Task: estimate the r2SCAN+rVV10 result for HfVAt6 in P-31m.
Answer: average Bader volume of Hf 15.0 Å^3, average Bader volume of V 13.4 Å^3 and average Bader volume of At 48.5 Å^3